Crystal & Space group & System & Functional & Result & measured \\
\hline
Lu$_{2}$V$_{2}$O$_{7}$ & P$\bar{1}$, no. 2 & - & r²SCAN+U & D$_{calc}$ 6.10 g/cm^3; energy relative to competing phases 58 meV atom⁻¹ & - \\
GaAl4Sb5 & I-4 & - & HSE06 hybrid DFT & theoretical band-gap energy 1.7 eV & Al0.8Ga0.2Sb (alloy, F-43m): band gap = 1.49 eV (300 K, cast ingot, p-type 8.6e17 to 2.8e18 cm-3, optical) \\
Ta8Os & R-3 & (10-10) surface & r²SCAN+rVV10 & electron work function 4.9 eV & - \\
stannite CuZn2GaSe4 & I-42m & - & r²SCAN+rVV10 & D$_{calc}$ 5.47 g/cm^3; energy relative to competing phases 4 meV atom⁻¹; atomisation energy per atom 3.35 eV/atom & - \\